Simulation summary

Au$_{2}$NiPdSn$_{8}$ in I4/mmm; DFT-LDA; near-Fermi-level density of states (DOS, window half-width ≈ 0.4 eV) 0.470 states/eV per atom
Al$_{9}$Mo$_{2}$Ti in Fmmm; HSEsol; near-Fermi-level density of states (DOS, window half-width ≈ 0.4 eV) 0.257 states/eV per atom
La$_{6}$P$_{4}$SeTe in C2/m; r2SCAN+SOC; near-Fermi-level density of states (DOS, window half-width ≈ 0.4 eV) 0.336 states/eV per atom; energy of mixing ΔE$_{mix}$ (reference states: La$_{3}$P$_{2}$Te and La$_{3}$P$_{2}$Se, both in space group Immm) 2.240 meV/atom
InMgRh$_{2}$ in R-3m; GGA-PBEsol; near-Fermi-level density of states (DOS, window half-width ≈ 0.4 eV) 0.382 states/eV per atom; largest normal-mode wavenumber at the simulation cell's Brillouin-zone center 286.1 cm⁻¹
MgZrBi in P4/nmm; HSE06 hybrid DFT; near-Fermi-level density of states (DOS, window half-width ≈ 0.4 eV) 0.324 states/eV per atom
Ca2NbO3 in C2/m; HSEsol (remark: doubtful: a missing or small moment may come from starting with too little spin, or none); near-Fermi-level density of states (DOS, window half-width ≈ 0.4 eV) 0.192 states/eV per atom
GeRu$_{4}$Zr$_{3}$ in Im-3m; r2SCAN meta-GGA; near-Fermi-level density of states (DOS, window half-width ≈ 0.4 eV) 0.200 states/eV per atom; largest normal-mode wavenumber at the simulation cell's Brillouin-zone center 254.7 cm⁻¹; energy of mixing ΔE$_{mix}$ (reference states: RuGe and RuZr, both in space group Pm-3m) -66.73 meV/atom
Ta8Ni3C in P422, on the lattice of Ta8Si3C; r2SCAN meta-GGA; near-Fermi-level density of states (DOS, window half-width ≈ 0.4 eV) 0.786 states/eV per atom
Ti4CoCuAl4 in Amm2; r2SCAN meta-GGA; near-Fermi-level density of states (DOS, window half-width ≈ 0.4 eV) 0.731 states/eV per atom; largest normal-mode wavenumber at the simulation cell's Brillouin-zone center 345.9 cm⁻¹; energy of mixing ΔE$_{mix}$ (reference states: Ti$_{2}$CoAl$_{2}$ and Ti$_{2}$CuAl$_{2}$, both in space group I4mm) 15.30 meV/atom
NbRu$_{2}$Ta$_{3}$ in Amm2; r2SCAN meta-GGA; near-Fermi-level density of states (DOS, window half-width ≈ 0.4 eV) 0.722 states/eV per atom; largest normal-mode wavenumber at the simulation cell's Brillouin-zone center 249.3 cm⁻¹
theta-manganese mononitride, uniaxially strained by -3% along [110]; GGA-PBEsol; near-Fermi-level density of states (DOS, window half-width ≈ 0.4 eV) 0.586 states/eV per atom; largest normal-mode wavenumber at the simulation cell's Brillouin-zone center 521.9 cm⁻¹; maximum local spin moment 2.689 μB; strain energy 10.50 meV/atom; axial stress under uniaxial loading (tensile positive) -14.03 GPa; vs expt.: unstrained MnN (θ, tetragonally distorted rocksalt, I4/mmm): ordered moment 3.3 μB (for Mn, 298 K, neutron powder diffraction)
AlRu$_{2}$Sn in P4/mmm; GGA-PBEsol; near-Fermi-level density of states (DOS, window half-width ≈ 0.4 eV) 0.506 states/eV per atom; shear modulus (VRH average) 113.0 GPa; E$_{VRH}$ 288.4 GPa; largest normal-mode wavenumber at the simulation cell's Brillouin-zone center 285.0 cm⁻¹; energy of mixing ΔE$_{mix}$ (reference states: RuAl and RuSn, both in space group Pm-3m) 0.533 meV/atom; ν (Hill average) 0.276